DFT results

At the r²SCAN level, NiAl (CsCl prototype), Σ3 (112)[1-10] symmetric tilt grain boundary, Ta on Al site (substitutional at the most open Al site, one solute per 0.80 nm²) (remark: not checked against measurements) shows an E$_{seg}$ vs. substitutional solute in bulk NiAl (E$_{seg}$ < 0: segregation favored) of -0.05 eV.